Crystal; Symmetry; Case; Functional; Remark; Result
alpha-alumina; R-3c; molybdenum substitutional on aluminum (Mo_Al), in its lowest form at each charge; HSE; "the supercell may bias an open shell's anisotropy; not checked against measurements"; "ΔE^f (q = 0, hydrostatic, ΔV/V_0 = -1.5%) 223 meV; ΔE^f (q = 0, hydrostatic, ΔV/V_0 = +1.5%) -215 meV; formation energy at -2% (001) biaxial strain relative to the unstrained crystal, q = 0 485 meV; formation energy at +2% (001) biaxial strain relative to the unstrained crystal, q = 0 -477 meV; change in defect formation energy at -1% strain under uniaxial stress along [100], charge state 0 84 meV; change in defect formation energy at +1% strain under uniaxial stress along [100], charge state 0 -85 meV"
amorphous SiO2 with 4.1 OH per nm²; -; "reaction O-H* + Ru(cymene)(chd) → O-Ru(cymene)(chd·H)* (Ru(cymene)(chd) = (1,3-cyclohexadiene)(p-cymene)ruthenium) at a full inhibitor layer of bis(dimethylamino)dimethylsilane (bound by SiMe2(NMe2)2 + H* → SiC4H12N* + C2H7N; 2.1 per nm²), 1.45 nm² cell"; rev-vdW-DF2//r2SCAN+rVV10; "not checked against measurements; one patch of a glass that a learned potential made; the slab has a lower form"; final-state energy with products adsorbed, relative to reactants at infinite separation 0.95 eV
gas-phase reaction [ZnCl(NH2)]2 → 2 ZnCl(NH2); -; -; r2SCAN-D4//PBE0-D3(BJ); not checked against measurements; heat of dissociation at 298 K 163.4 kJ/mol
amorphous mixed oxide of indium, gallium and zinc in the atomic proportions 10:1:1; -; "O atom (bonded to 3 In and 1 Zn; 3.81 Å from the defect) at interstitial H (charge -1; as a hydroxyl; nearest metals In at 2.4 Å, In at 2.5 Å, In at 2.6 Å, In at 2.9 Å and In at 3.1 Å)"; HSE06 on r2SCAN geometries; "such values missed their lab check; a learned potential made the glass; it may ionize in a larger cell; metals trap two of the electrons, and in HSE06 such forms are almost never as stable as charge +1"; ¹⁷O quadrupole coupling C_Q (eQV_zz/h) 1.37 MHz
AuAl2; Fm-3m; interstitial N, another low site, N next to 3 Al and 1 Au, 1.51 Å from the nearest ideal Al site; PBEsol on rescaled r2SCAN geometries; not checked against measurements; ΔE without ZPE vs. the lowest-energy r2SCAN site (N next to 4 Al and 1 Au) 0.06 eV
gas-phase dissociation InMe2(hfac)⁻ → InMe2 + hfac⁻; -; hfac: hexafluoroacetylacetonato; ωB97M-V//ωB97X-D3(BJ); not checked against measurements; dissociation energy at 0 K 2.17 eV
gaseous Nb(NtBu)Cl3; -; name: (tert-butylimido)trichloroniobium; ωB97M-V//ωB97X-D3(BJ); -; "Nb 4d character of the excess-electron orbital in the relaxed anion 71 %; Cl 3p character of the excess-electron orbital in the relaxed anion 19 %; proportion of the added electron's orbital lying outside the occupied shells of the free atoms at the optimized anion geometry 6 %; rms radius of the added electron's orbital at the anion equilibrium geometry 1.6 Å"
polar o-phase of HfO₂ (Pca2₁); -; (001) film at -2% biaxial strain, uniform polarization reversal with oxygen crossing the cation planes, through Pbcm; GGA-PBEsol; not checked against measurements; "barrier height for polarization switching 168.0 meV per formula unit; c-axis spontaneous polarization, half the polarization change on switching 66.7 μC/cm²"
gas-phase dissociative ionization e⁻ + ScH(OMe)2 → ScH(OMe)⁺ + OCH3 + 2 e⁻; -; -; ωB97M-V//ωB97X-D3(BJ); not checked against measurements; thermochemical onset at 0 K 11.06 eV
third transition state in the aqueous cleavage of the Si-N bond of Si(OH)3-NHSiH3 (a cluster model of silicon nitride) by OH⁻ with N(CH3)4⁺; -; "3 further explicit waters, etchant at 1 mol/L, its parts already together, associative path; at this point: Si-N breaks and H transfer"; B3LYP-D4/C-PCM; -; "length of the Si–N bond to the leaving group 2.379 Å; imaginary-mode frequency ν_i (magnitude) 174 cm^-1"
bismuth at the coincidence-lattice interface of copper (111) with the aluminum-terminated (0001) face of α-phase Al₂O₃; -; one solute atom per 0.72 nm², matched at 13:4 surface cells, rotated by 13.9°, Al2O3 strained by -4.2% and -4.2%; RPBE; "not checked against measurements; an idealized interface, with no sites tried inside the Al2O3; the cell's two interfaces act on each other across the thin layer"; minimum segregation energy over all sites, relative to a substitutional site in bulk Cu (negative if bound) -1.34 eV
GaN (space group P6_3mc) doped with 9.2×10²⁰ cm⁻³ of Si replacing 2.08% of the Ga atoms; -; periodic array of neutral dopants, at the undoped r2SCAN lattice, no spin-orbit coupling; HSE06 on r2SCAN geometries; not checked against measurements; "number of free electrons donated by each dopant atom 1; theoretical host bandgap before doping 3.197 eV"
InMo₆S₈; R-3; r2SCAN structure; r²SCAN; -; "ρλ along the a axis at constant λ 49.9 ×10⁻¹⁶ Ω m²; (ρ₀λ)_c, constant mean free path 27.7 ×10⁻¹⁶ Ω m²; ρ·λ (constant-MFP model, with ρ taken as 3/Tr σ) 39.4 ×10⁻¹⁶ Ω m²"
otherwise clean Si(001) 2×1 surface with one P atom in the nearest equivalent outermost-layer site not bonded to the site; -; reaction H* + H* → H2(g) (recombinative desorption) at neighbouring atoms of two dimers in one row (Si-H and Si-H), 2.36 nm² cell; rev-vdW-DF2//r2SCAN+rVV10; "r2SCAN+rVV10 missed its lab check on barriers; a bare dimer is flat rather than buckled in some state; its electronic state is in doubt"; "energy barrier 2.03 eV; reverse activation energy from the adsorbed products 0.07 eV"
gaseous CF3NO; -; name: trifluoronitrosomethane; binary-encounter-Bethe (BEB) theory on Hartree-Fock orbitals with an ωB97M-V threshold; -; total electron ionization (EI) cross-section maximum 6.69 Å²
a-SiO₂ with OH:Si = 1:6 (Si₃₆O₇₅H₆ cell); -; one Ar atom, at one cell's bottleneck, centred 0.73 Å from the nearest atom of the undisturbed glass, closest contact Ar to H 2.52 Å; r2SCAN+rVV10; "not checked against measurements; the glass is a bond-switching model"; "permeation energy barrier ΔE_perm (top of the easiest pathway through the glass, with the free gas as zero) 0.91 eV; E_TS − E_min for diffusion (TS: highest point of the easiest path through the glass, min: lowest-energy site) 1.15 eV; ZPVE contribution to the permeation energy barrier 0.02 eV"
dissociative attachment of a free electron to AlClBr₂ (gas phase, products AlBr₂⁻ and Cl); -; -; CCSD(T)//ωB97X-D3(BJ); not checked against measurements; thermochemical onset at 0 K 2.40 eV
MgO(100) (clean surface); -; B atom (bonded to 3 Cl, and to O of the surface) of intact adsorbed BCl3, coverage 0.71 per nm²; HSE06 ΔSCF on r2SCAN+rVV10 geometries; "its lab check passed, but had no case like this; a bond of the surface opens"; B 1s binding energy (referenced to the vacuum level of the adsorbate-free surface, calibrated to one measured line) 197.28 eV
InGaZnO₄ quenched into the amorphous state at 3 K ps⁻¹; -; "O atom (neighbours Ga at 1.90 Å (which has 3 O), Zn at 1.97 Å (4 O), In at 2.14 Å (5 O); 1.94 Å from the defect) at an O vacancy holding one H (charge -1; as H on metal; the missing O was bonded to 3 Ga; nearest metals Ga at 1.9 Å, Ga at 2.4 Å, Ga at 2.5 Å, Ga at 2.7 Å and Zn at 3.4 Å)"; HSE06 on r2SCAN geometries; "such values missed their lab check; a learned potential made the glass; it may ionize in a larger cell; metals trap two of the electrons, and in HSE06 such forms are almost never as stable as charge +1; the sign means little, as η is near 1"; "¹⁷O quadrupole coupling C_Q (eQV_zz/h) 4.62 MHz; electric field gradient asymmetry parameter 0.97"
MoF₆/SiH₄ thermal ALD process for Mo on Mo(110); -; doses: 10 Pa for 2 s then 100 Pa for 10 s, with 5 s purges; a mean-field microkinetic model on r2SCAN+rVV10//rev-vdW-DF2 (worse than guessing on published processes); "this model missed its lab check; some by-products' volatility is assumed; no growth of Mo; that may be false, as this functional puts deposition too far uphill"; net per-cycle Mo growth at 100 °C 0.00 atoms/nm²
S substituting for Si at the coincidence interface of tetragonal MoSi2(110) with bcc Ta(110); -; one solute atom per 1.06 nm², matched at 3:7 surface cells, rotated by 24.7°, Ta strained by 1.4% and -3.1%; GGA-PBEsol; "the same calculation in r2SCAN missed its lab check; an idealized interface, with no sites tried inside the Ta; the conductor would break within itself first"; Rice-Wang embrittlement energy per solute atom, signed negative for embrittlers and positive for cohesion enhancers, solute ending up on the MoSi₂ fracture surface -0.91 eV
the gas-phase reaction AlCpCl2 → AlCl2 + Cp; -; -; a collision-limit estimate on CCSD(T)//PBE0-D3(BJ); not checked against measurements; "upper limit of log10 k∞ (k∞ in s⁻¹) at 200 °C -17.3; upper limit of log10 k∞ (k∞ in s⁻¹) at 300 °C -10.9; upper limit of log10 k∞ (k∞ in s⁻¹) at 400 °C -6.4"
monoclinic (P21/c) ZrO2 with Al on 6.25% of the cation sites and Ta on 6.25% of the cation sites; -; stress-free, one quasi-random Zr28Al2Ta2O64 cell; GGA-PBEsol; not checked against measurements; energy relative to the polar o-phase (Pca2_1) -51.9 meV per formula unit
initially clean AlN(10-10) with 2.2 adsorbed HF molecules per nm²; -; 0.93 nm² cell; HSE06//r2SCAN+rVV10; -; vacuum potential energy step change from the unmodified surface, relative to the deep-slab potential 0.87 eV
(100) face of rhodium with one tungsten atom incorporated substitutionally in its first atomic layer; -; -; rev-vdW-DF2; this method missed its lab check on pure metals; "reaction energy ΔE for host + W(s) → W-substituted host + Rh(s) -0.13 eV; energy of segregation from the corresponding site 3.7 Å deep to this site (negative if favorable) 0.75 eV"
amorphous mixed oxide of indium, gallium and zinc in the atomic proportions 1:1:2; -; "In atom (bonded to 5 O; 3.18 Å from the defect) at an O vacancy holding one H (charge +1; as H on metal; the missing O was bonded to 2 Ga and 1 Zn; nearest metals Ga at 1.7 Å, Ga at 1.9 Å, Zn at 2.0 Å, In at 3.2 Å and Zn at 3.4 Å)"; r²SCAN; "not checked against measurements; a learned potential made the glass; without the cell's charged background, about 0.2 eV higher per unit of positive charge; with the core hole its sign may differ"; "ΔE_B(In 1s, initial state) with respect to the pristine-film In average 0.05 eV; initial-state In 1s core-level binding energy shift relative to the same atom in the defect-free structure 0.00 eV"
one In atom on a perfect, vacancy-free 1T-ZrS₂ ML sheet (freestanding); -; where it lands, in a periodic sheet of 48 atoms; HSE06+rVV10 on r2SCAN+rVV10 geometries; the spin state depends on the k-mesh; "E_HOMO − E_vac (atom side) -4.91 eV; E_LUMO − E_vac (atom side) -4.66 eV"
amorphous InGaO_x (In/Ga = 1/5); -; 12 In atoms, defect-free, quenched sample 1; r2SCAN with semicore states; "such values missed their lab check, which had only other elements; a learned potential made the glass"; "average magnitude of the ¹¹⁵In quadrupole coupling constant C_Q over all In atoms 262 MHz; magnitude of the ¹¹⁵In quadrupole coupling constant C_Q averaged over the 6 atoms with 5 O nearest neighbors 284 MHz; magnitude of the ¹¹⁵In quadrupole coupling constant C_Q averaged over the 6 atoms with 6 O nearest neighbors 240 MHz"
amorphous In-Ga-Zn oxide (In:Ga:Zn = 3:1:2); -; "In atom (bonded to 5 O; to 6 O without the defect; 2.35 Å from the defect) at an O vacancy (charge +2; the missing O was bonded to 3 In and 1 Zn; nearest metals In at 2.4 Å, In at 2.4 Å, In at 2.4 Å, Zn at 2.9 Å and In at 3.2 Å)"; HSE06 on r2SCAN geometries; "such values missed their lab check, which had only other elements; a learned potential made the glass"; indium-115 quadrupolar coupling C_Q -268 MHz
monoclinic (P21/c) Hf0.5Zr0.5O2 with Al on 12.5% of the cation sites, Ce on 6.25% of the cation sites and compensating vacancies on 3.12% of the O sites; -; stress-free, one quasi-random Hf13Zr13Al4Ce2O62 cell; GGA-PBEsol; not checked against measurements; "shortest pseudocubic lattice parameter 5.097 Å; intermediate pseudocubic lattice parameter 5.141 Å; maximum pseudocubic lattice parameter 5.290 Å"
CCCCC on the mixed aluminum/iridium-terminated IrAl (110) surface; -; -; r2SCAN+rVV10//rev-vdW-DF2; the same calculation in rev-vdW-DF2 missed its lab check; ΔE_form (ref. CH₄(g) and H₂(g)) 10.54 eV
Hf(NEtMe)4 adsorbed on a free monolayer of MoS2, with one top S in 16 missing; -; coverage 0.72 per nm², intact; r2SCAN+rVV10; "not checked against measurements; the gap nearly closes, so it's sensitive to the cell and method"; ΔE_ads (negative means binding) -0.97 eV